First-principles data

formula & functional & remark & reaction energy (each species adsorbed separately) [eV] \\
\hline
the reaction CH3CO* → CH2CO* + H* on Ir(111) & optB88-vdW//rev-vdW-DF2 & not checked against measurements & 0.33 \\